Computed values

| Compound | Space group | System | Theory | Remark | Result |
|---|---|---|---|---|---|
| CdHgSeTe | R3m | (11-20) surface, 8.9 Å film | BEEF-vdW | doubtful: it includes the strain energy of another functional's geometry | surface energy γ 0.18 J/m^2 |
| Nb2WSi3Ge3 | C2 | - | PBEsol | - | average volume per atom 14.8 Å^3/atom |
| MgBi2Te4 | - | Zr_Bi center in a sheet, 1 in 8 | PBEsol | doubtful | net spin magnetic moment per cell 0.333 μ_B; maximum local spin moment 0.144 μ_B |
| Li4Be2SnGe | P-4m2 | - | HSE06 | - | average volume per atom 13.4 Å^3/atom |
| Sc4AgZn | P4/mmm | (110) surface, 9.2 Å film | HSE06 | - | calculated energy gap 0.00 eV |
| Pt3AgCu8 | - | film, in (001) orientation,, about 13 Å thick ({111} on the underlying cubic axes), with Ni for the outermost Cu | PBEsol | - | spin polarization P close to the Fermi level -23.24 % |
| (100)-oriented Pd3Cu7 surface | C2/m, #12 | 19.3 Å film | r2SCAN | - | electronic DOS in a window of about ±0.2 eV centered on the Fermi energy 0.288 states/eV per atom |
| BaMn2Bi2 | P21/m, #11 | - | PBEsol+DMFT | not the ground state | largest long-lived d-shell local moment in the paramagnetic state 3.940 μ_B; maximum short-time (τ = 0) d-shell moment 4.016 μ_B |
| Ti2Nb4CN5 | P1, #1 | B_N center (site 1 of 5), 1 in 15 | r2SCAN | - | substitutional energy 1.56 eV |
| (010)-oriented Ir2Sn3 surface | C2/c, #15 | 6.0 Å film | PBEsol | - | surface energy γ 1.08 J/m^2 |
| Pt3Ag | P-6m2 | Mg substituting for Ag, 1 in 9 | HISS | - | electronic DOS in a window of about ±0.4 eV centered on the Fermi energy 0.598 states/eV per atom |
| ordered In0.4Ga0.6P0.2Sb0.8 | R3m, #160 | - | PBEsol | - | average volume per atom 29.2 Å^3/atom |